Computed values

Interstitial H (charge -1) in amorphous GaZnO_x (Ga/Zn = 1/2) was studied in DFT-r2SCAN (remark: not checked against measurements; a learned potential made the glass; with the core hole its sign may differ; some sites include a lasting rearrangement of the glass; most sites probably have a lower form), where its 1σ scatter of initial-state O 1s core-level binding-energy shifts over 29 sites, each averaged over the O within 4 Å of the defect, with respect to the same atoms in the defect-free structure equals 0.12 eV.
the aqueous-phase oxidation by the ClO⁻ anion of the Si-Si bond in SiF2-Si on a silicon (100) surface modeled by an edge of a ten-atom silicon cage with H termination (3 further explicit waters, etchant at 1 mol/L, one-step oxidation) was studied in LC-ωPBE-D3(BJ)/SMD//B3LYP-D4 (remark: this method missed its lab check; the change with temperature is unreliable; rough, as its top isn't a saddle; only the oxidant's O transfer was searched, and its Cl transfer may be much faster), where its log10 of the Eyring rate constant per bond (s⁻¹) at 80 °C and 1 M etchant equals 5.0.
interstitial O in the near-interface region of the Al2O3/GaN(0001) system (2.9 Å into the amorphous Al2O3 from interface 2, the N face, (000-1), of GaN against Al2O3, bonded to 2 Al + 1 O at charge 0, bonded to 4 Al at charge -2, Fermi level at the VBM of GaN, against O2 molecules) was studied in DFT-r2SCAN (remark: one site in one model; its depth differs with its charge; not checked against measurements), where its ΔE_f, charge state -1 equals 1.30 eV and its ΔE_f, charge state -2 equals 1.55 eV.
La on Zr's site next to Si on Hf's site in HfZrO4 [Pc] (polar orthorhombic phase, Hf and Zr in alternate (001) planes, charge -1) was studied in DFT-r2SCAN (remark: such values missed their lab check), where its initial-state ΔBE(O 1s) vs. defect-free crystal (single atom at r = 4.1 Å from defect center) equals -0.34 eV.